| compound | symmetry | system | theory | lattice constant a [Å] | lattice constant b [Å] | lattice constant c [Å] | mean distance from the doped site to its nearest neighbour [Å] | change in volume per atom [%] |
|---|---|---|---|---|---|---|---|---|
| PbN3Br | Pnma | C_N center (site 3 of 3), site fraction 1/24 | r2SCAN meta-GGA | 7.987 | 4.261 | 11.22 | 1.214 | 0.035 |